Computed values

crystal; symmetry; system; method; remark; result
TeSe2; C2; holes; HSE06 with spin–orbit coupling; -; "Seebeck coefficient S at T = 900 K and doping concentration 1e+18 cm⁻³ 672 μV K⁻¹; Seebeck coefficient S at T = 900 K and doping concentration 1e+19 cm⁻³ 492 μV K⁻¹; Seebeck coefficient S at T = 900 K and doping concentration 1e+20 cm⁻³ 297 μV K⁻¹; Seebeck coefficient S at T = 900 K and doping concentration 1e+21 cm⁻³ 118 μV K⁻¹"
Ba2Mg2P3; C2/m; holes; r2SCAN with spin–orbit coupling; The undoped crystal's own electrons and holes change the coefficient by 10 μV/K or more up to 10¹⁸ per cm³ at 600 K and up to 10¹⁹ at 900 K, and the second set's often at heavier doping and lower temperature too. Those values, of which some even have their sign reversed, hang on the gap, and on giving electrons and holes the same relaxation time. r2SCAN usually makes a gap too narrow. HSE06 gives these bands a gap of 0.94 eV; "Seebeck coefficient S at T = 900 K and doping concentration 1e+18 cm⁻³ -90 μV K⁻¹; Seebeck coefficient S at T = 900 K and doping concentration 1e+19 cm⁻³ 206 μV K⁻¹; Seebeck coefficient S at T = 900 K and doping concentration 1e+20 cm⁻³ 237 μV K⁻¹; Seebeck coefficient S at T = 900 K and doping concentration 1e+21 cm⁻³ 49 μV K⁻¹"
Hg3BeTe4; P-43m; holes; r2SCAN with spin–orbit coupling; The undoped crystal's own electrons and holes change the coefficient by 10 μV/K or more up to 10¹⁹ per cm³ at 600 K and up to 10¹⁹ at 900 K, and the second set's often at heavier doping and lower temperature too. Those values, of which some even have their sign reversed, hang on the gap, and on giving electrons and holes the same relaxation time. r2SCAN usually makes a gap too narrow. HSE06 gives these bands a gap of 0.63 eV; "Seebeck coefficient S at T = 900 K and doping concentration 1e+18 cm⁻³ -111 μV K⁻¹; Seebeck coefficient S at T = 900 K and doping concentration 1e+19 cm⁻³ 204 μV K⁻¹; Seebeck coefficient S at T = 900 K and doping concentration 1e+20 cm⁻³ 251 μV K⁻¹; Seebeck coefficient S at T = 900 K and doping concentration 1e+21 cm⁻³ 106 μV K⁻¹"
Bi10Mo3O24; C2; electrons; r2SCAN with spin–orbit coupling; -; "Seebeck coefficient S at T = 900 K and doping concentration 1e+18 cm⁻³ -745 μV K⁻¹; Seebeck coefficient S at T = 900 K and doping concentration 1e+19 cm⁻³ -546 μV K⁻¹; Seebeck coefficient S at T = 900 K and doping concentration 1e+20 cm⁻³ -348 μV K⁻¹; Seebeck coefficient S at T = 900 K and doping concentration 1e+21 cm⁻³ -148 μV K⁻¹"
chalcopyrite ZnSnN2; -; CB electrons; HSE06 with spin–orbit coupling; -; "Seebeck coefficient S at T = 900 K and doping concentration 1e+18 cm⁻³ -366 μV K⁻¹; Seebeck coefficient S at T = 900 K and doping concentration 1e+19 cm⁻³ -183 μV K⁻¹; Seebeck coefficient S at T = 900 K and doping concentration 1e+20 cm⁻³ -64 μV K⁻¹"
cuprite (Cu2O); -; holes; r2SCAN with spin–orbit coupling; The undoped crystal's own electrons and holes change the coefficient by 10 μV/K or more up to 10¹⁸ per cm³ at 600 K and up to 10¹⁹ at 900 K, and the second set's often at heavier doping and lower temperature too. Those values, of which some even have their sign reversed, hang on the gap, and on giving electrons and holes the same relaxation time. r2SCAN usually makes a gap too narrow. HSE06 gives these bands a gap of 1.92 eV; "Seebeck coefficient S at T = 900 K and doping concentration 1e+18 cm⁻³ -66 μV K⁻¹; Seebeck coefficient S at T = 900 K and doping concentration 1e+19 cm⁻³ 463 μV K⁻¹; Seebeck coefficient S at T = 900 K and doping concentration 1e+20 cm⁻³ 402 μV K⁻¹; Seebeck coefficient S at T = 900 K and doping concentration 1e+21 cm⁻³ 223 μV K⁻¹"
half-Heusler ScNiBi; -; holes; r2SCAN with spin–orbit coupling; The undoped crystal's own electrons and holes change the coefficient by 10 μV/K or more up to 10¹⁸ per cm³ at 300 K, up to 10²⁰ at 600 K and up to 10²⁰ at 900 K, and the second set's often at heavier doping and lower temperature too. Those values, of which some even have their sign reversed, hang on the gap, and on giving electrons and holes the same relaxation time. HSE06 gives these bands a gap of 0.18 eV; "Seebeck coefficient S at T = 900 K and doping concentration 1e+18 cm⁻³ -2 μV K⁻¹; Seebeck coefficient S at T = 900 K and doping concentration 1e+19 cm⁻³ 15 μV K⁻¹; Seebeck coefficient S at T = 900 K and doping concentration 1e+20 cm⁻³ 132 μV K⁻¹; Seebeck coefficient S at T = 900 K and doping concentration 1e+21 cm⁻³ 93 μV K⁻¹"
chlorspodiosite (Ca2(PO4)Cl); -; holes; r2SCAN with spin–orbit coupling; -; "Seebeck coefficient S at T = 900 K and doping concentration 1e+18 cm⁻³ 784 μV K⁻¹; Seebeck coefficient S at T = 900 K and doping concentration 1e+19 cm⁻³ 586 μV K⁻¹; Seebeck coefficient S at T = 900 K and doping concentration 1e+20 cm⁻³ 388 μV K⁻¹; Seebeck coefficient S at T = 900 K and doping concentration 1e+21 cm⁻³ 190 μV K⁻¹"
InTiSbO6; P-31c; CB electrons; r2SCAN with spin–orbit coupling; -; "Seebeck coefficient S at T = 900 K and doping concentration 1e+18 cm⁻³ -802 μV K⁻¹; Seebeck coefficient S at T = 900 K and doping concentration 1e+19 cm⁻³ -604 μV K⁻¹; Seebeck coefficient S at T = 900 K and doping concentration 1e+20 cm⁻³ -407 μV K⁻¹; Seebeck coefficient S at T = 900 K and doping concentration 1e+21 cm⁻³ -218 μV K⁻¹"
HgGaSbTe; R3m; CB electrons; r2SCAN with spin–orbit coupling; The undoped crystal's own electrons and holes change the coefficient by 10 μV/K or more up to 10¹⁸ per cm³ at 300 K, up to 10¹⁹ at 600 K and up to 10¹⁹ at 900 K, and the second set's often at heavier doping and lower temperature too. Those values hang on the gap, and on giving electrons and holes the same relaxation time. r2SCAN can close a real gap. HSE06 gives these bands a gap of 0.01 eV; "Seebeck coefficient S at T = 900 K and doping concentration 1e+18 cm⁻³ -107 μV K⁻¹; Seebeck coefficient S at T = 900 K and doping concentration 1e+19 cm⁻³ -153 μV K⁻¹; Seebeck coefficient S at T = 900 K and doping concentration 1e+20 cm⁻³ -150 μV K⁻¹"
Zn2SnGeN4; I-4; CB electrons; HSE06 with spin–orbit coupling; -; "Seebeck coefficient S at T = 900 K and doping concentration 1e+18 cm⁻³ -411 μV K⁻¹; Seebeck coefficient S at T = 900 K and doping concentration 1e+19 cm⁻³ -221 μV K⁻¹; Seebeck coefficient S at T = 900 K and doping concentration 1e+20 cm⁻³ -79 μV K⁻¹"
Aurivillius-phase SrBi2Nb2O9; Cmc21; holes; r2SCAN with spin–orbit coupling; -; "Seebeck coefficient S at T = 900 K and doping concentration 1e+18 cm⁻³ 838 μV K⁻¹; Seebeck coefficient S at T = 900 K and doping concentration 1e+19 cm⁻³ 639 μV K⁻¹; Seebeck coefficient S at T = 900 K and doping concentration 1e+20 cm⁻³ 441 μV K⁻¹; Seebeck coefficient S at T = 900 K and doping concentration 1e+21 cm⁻³ 244 μV K⁻¹"
PbZrO3; Pba2; electrons; r2SCAN with spin–orbit coupling; -; "Seebeck coefficient S at T = 900 K and doping concentration 1e+18 cm⁻³ -626 μV K⁻¹; Seebeck coefficient S at T = 900 K and doping concentration 1e+19 cm⁻³ -428 μV K⁻¹; Seebeck coefficient S at T = 900 K and doping concentration 1e+20 cm⁻³ -236 μV K⁻¹; Seebeck coefficient S at T = 900 K and doping concentration 1e+21 cm⁻³ -78 μV K⁻¹"
La2CuS4; P21/c; CB electrons; HSE06 with spin–orbit coupling; -; "Seebeck coefficient S at T = 900 K and doping concentration 1e+18 cm⁻³ -755 μV K⁻¹; Seebeck coefficient S at T = 900 K and doping concentration 1e+19 cm⁻³ -556 μV K⁻¹; Seebeck coefficient S at T = 900 K and doping concentration 1e+20 cm⁻³ -358 μV K⁻¹; Seebeck coefficient S at T = 900 K and doping concentration 1e+21 cm⁻³ -157 μV K⁻¹"
Sr6ZrO8; Fm-3m; CB electrons; r2SCAN with spin–orbit coupling; -; "Seebeck coefficient S at T = 900 K and doping concentration 1e+18 cm⁻³ -707 μV K⁻¹; Seebeck coefficient S at T = 900 K and doping concentration 1e+19 cm⁻³ -509 μV K⁻¹; Seebeck coefficient S at T = 900 K and doping concentration 1e+20 cm⁻³ -315 μV K⁻¹; Seebeck coefficient S at T = 900 K and doping concentration 1e+21 cm⁻³ -141 μV K⁻¹"
ZnGeAsP; I212121; holes; HSE06 with spin–orbit coupling; -; "Seebeck coefficient S at T = 900 K and doping concentration 1e+18 cm⁻³ 642 μV K⁻¹; Seebeck coefficient S at T = 900 K and doping concentration 1e+19 cm⁻³ 445 μV K⁻¹; Seebeck coefficient S at T = 900 K and doping concentration 1e+20 cm⁻³ 258 μV K⁻¹; Seebeck coefficient S at T = 900 K and doping concentration 1e+21 cm⁻³ 110 μV K⁻¹"
tetragonal Rb2TeBr6; -; holes; r2SCAN with spin–orbit coupling; -; "Seebeck coefficient S at T = 900 K and doping concentration 1e+18 cm⁻³ 749 μV K⁻¹; Seebeck coefficient S at T = 900 K and doping concentration 1e+19 cm⁻³ 550 μV K⁻¹; Seebeck coefficient S at T = 900 K and doping concentration 1e+20 cm⁻³ 351 μV K⁻¹; Seebeck coefficient S at T = 900 K and doping concentration 1e+21 cm⁻³ 145 μV K⁻¹"
Cu2InGaTe2Se2; C2; holes; HSE06 with spin–orbit coupling; -; "Seebeck coefficient S at T = 900 K and doping concentration 1e+18 cm⁻³ 577 μV K⁻¹; Seebeck coefficient S at T = 900 K and doping concentration 1e+19 cm⁻³ 424 μV K⁻¹; Seebeck coefficient S at T = 900 K and doping concentration 1e+20 cm⁻³ 245 μV K⁻¹; Seebeck coefficient S at T = 900 K and doping concentration 1e+21 cm⁻³ 112 μV K⁻¹"
Sr3ZnPtO6; R-3c; CB electrons; r2SCAN with spin–orbit coupling; The electrons are so heavy that they may hop rather than move in bands, which the calculation assumes; "Seebeck coefficient S at T = 900 K and doping concentration 1e+18 cm⁻³ -889 μV K⁻¹; Seebeck coefficient S at T = 900 K and doping concentration 1e+19 cm⁻³ -691 μV K⁻¹; Seebeck coefficient S at T = 900 K and doping concentration 1e+20 cm⁻³ -493 μV K⁻¹; Seebeck coefficient S at T = 900 K and doping concentration 1e+21 cm⁻³ -293 μV K⁻¹"
BaZr(BO3)2; R-3c; holes; HSE06 with spin–orbit coupling; -; "Seebeck coefficient S at T = 900 K and doping concentration 1e+18 cm⁻³ 774 μV K⁻¹; Seebeck coefficient S at T = 900 K and doping concentration 1e+19 cm⁻³ 576 μV K⁻¹; Seebeck coefficient S at T = 900 K and doping concentration 1e+20 cm⁻³ 378 μV K⁻¹; Seebeck coefficient S at T = 900 K and doping concentration 1e+21 cm⁻³ 186 μV K⁻¹"
NaCu2NbS4; Ama2; CB electrons; r2SCAN with spin–orbit coupling; -; "Seebeck coefficient S at T = 900 K and doping concentration 1e+18 cm⁻³ -758 μV K⁻¹; Seebeck coefficient S at T = 900 K and doping concentration 1e+19 cm⁻³ -559 μV K⁻¹; Seebeck coefficient S at T = 900 K and doping concentration 1e+20 cm⁻³ -361 μV K⁻¹; Seebeck coefficient S at T = 900 K and doping concentration 1e+21 cm⁻³ -166 μV K⁻¹"
keutschite (AgCu2AsS4); -; CB electrons; HSE06 with spin–orbit coupling; -; "Seebeck coefficient S at T = 900 K and doping concentration 1e+18 cm⁻³ -630 μV K⁻¹; Seebeck coefficient S at T = 900 K and doping concentration 1e+19 cm⁻³ -438 μV K⁻¹; Seebeck coefficient S at T = 900 K and doping concentration 1e+20 cm⁻³ -256 μV K⁻¹; Seebeck coefficient S at T = 900 K and doping concentration 1e+21 cm⁻³ -111 μV K⁻¹"
BiNbO4; I41/a; holes; HSE06 with spin–orbit coupling; -; "Seebeck coefficient S at T = 900 K and doping concentration 1e+18 cm⁻³ 777 μV K⁻¹; Seebeck coefficient S at T = 900 K and doping concentration 1e+19 cm⁻³ 578 μV K⁻¹; Seebeck coefficient S at T = 900 K and doping concentration 1e+20 cm⁻³ 380 μV K⁻¹; Seebeck coefficient S at T = 900 K and doping concentration 1e+21 cm⁻³ 186 μV K⁻¹"
MgHgSe2; R3m; CB electrons; r2SCAN with spin–orbit coupling; The undoped crystal's own electrons and holes change the coefficient by 10 μV/K or more up to 10¹⁸ per cm³ at 900 K, and the second set's often at heavier doping and lower temperature too. Those values hang on the gap, and on giving electrons and holes the same relaxation time. r2SCAN usually makes a gap too narrow. HSE06 gives these bands a gap of 1.00 eV; "Seebeck coefficient S at T = 900 K and doping concentration 1e+18 cm⁻³ -291 μV K⁻¹; Seebeck coefficient S at T = 900 K and doping concentration 1e+19 cm⁻³ -163 μV K⁻¹"
SnTe2S6; C2/m; CB electrons; r2SCAN with spin–orbit coupling; The undoped crystal's own electrons and holes change the coefficient by 10 μV/K or more up to 10¹⁹ per cm³ at 900 K, and the second set's often at heavier doping and lower temperature too. Those values hang on the gap, and on giving electrons and holes the same relaxation time. r2SCAN usually makes a gap too narrow. HSE06 gives these bands a gap of 1.13 eV; "Seebeck coefficient S at T = 900 K and doping concentration 1e+18 cm⁻³ -329 μV K⁻¹; Seebeck coefficient S at T = 900 K and doping concentration 1e+19 cm⁻³ -402 μV K⁻¹; Seebeck coefficient S at T = 900 K and doping concentration 1e+20 cm⁻³ -231 μV K⁻¹; Seebeck coefficient S at T = 900 K and doping concentration 1e+21 cm⁻³ -100 μV K⁻¹"
Cs4CdSb2Cl12; R-3m; electrons; r2SCAN with spin–orbit coupling; -; "Seebeck coefficient S at T = 900 K and doping concentration 1e+18 cm⁻³ -635 μV K⁻¹; Seebeck coefficient S at T = 900 K and doping concentration 1e+19 cm⁻³ -436 μV K⁻¹; Seebeck coefficient S at T = 900 K and doping concentration 1e+20 cm⁻³ -240 μV K⁻¹; Seebeck coefficient S at T = 900 K and doping concentration 1e+21 cm⁻³ -43 μV K⁻¹"
cubic antiperovskite Na3OCl; -; CB electrons; r2SCAN with spin–orbit coupling; -; "Seebeck coefficient S at T = 900 K and doping concentration 1e+18 cm⁻³ -515 μV K⁻¹; Seebeck coefficient S at T = 900 K and doping concentration 1e+19 cm⁻³ -319 μV K⁻¹; Seebeck coefficient S at T = 900 K and doping concentration 1e+20 cm⁻³ -141 μV K⁻¹"
Ba2ZnHfS5; Cmc21; holes; HSE06 with spin–orbit coupling; -; "Seebeck coefficient S at T = 900 K and doping concentration 1e+18 cm⁻³ 729 μV K⁻¹; Seebeck coefficient S at T = 900 K and doping concentration 1e+19 cm⁻³ 531 μV K⁻¹; Seebeck coefficient S at T = 900 K and doping concentration 1e+20 cm⁻³ 336 μV K⁻¹; Seebeck coefficient S at T = 900 K and doping concentration 1e+21 cm⁻³ 159 μV K⁻¹"
Sb2Se3; Fdd2; electrons; HSE06 with spin–orbit coupling; -; "Seebeck coefficient S at T = 900 K and doping concentration 1e+18 cm⁻³ -86 μV K⁻¹; Seebeck coefficient S at T = 900 K and doping concentration 1e+19 cm⁻³ -274 μV K⁻¹; Seebeck coefficient S at T = 900 K and doping concentration 1e+20 cm⁻³ -206 μV K⁻¹; Seebeck coefficient S at T = 900 K and doping concentration 1e+21 cm⁻³ -88 μV K⁻¹"
double perovskite Sr2ScNbO6; P21/c; holes; HSE06 with spin–orbit coupling; -; "Seebeck coefficient S at T = 900 K and doping concentration 1e+18 cm⁻³ 882 μV K⁻¹; Seebeck coefficient S at T = 900 K and doping concentration 1e+19 cm⁻³ 683 μV K⁻¹; Seebeck coefficient S at T = 900 K and doping concentration 1e+20 cm⁻³ 485 μV K⁻¹; Seebeck coefficient S at T = 900 K and doping concentration 1e+21 cm⁻³ 286 μV K⁻¹"
Ag2AuAsS4; I-4; electrons; HSE06 with spin–orbit coupling; -; "Seebeck coefficient S at T = 900 K and doping concentration 1e+18 cm⁻³ -386 μV K⁻¹; Seebeck coefficient S at T = 900 K and doping concentration 1e+19 cm⁻³ -218 μV K⁻¹; Seebeck coefficient S at T = 900 K and doping concentration 1e+20 cm⁻³ -93 μV K⁻¹"
KLiSi2O5; P21; holes; HSE06 with spin–orbit coupling; The holes are so heavy that they may hop rather than move in bands, which the calculation assumes; "Seebeck coefficient S at T = 900 K and doping concentration 1e+18 cm⁻³ 861 μV K⁻¹; Seebeck coefficient S at T = 900 K and doping concentration 1e+19 cm⁻³ 662 μV K⁻¹; Seebeck coefficient S at T = 900 K and doping concentration 1e+20 cm⁻³ 464 μV K⁻¹; Seebeck coefficient S at T = 900 K and doping concentration 1e+21 cm⁻³ 263 μV K⁻¹"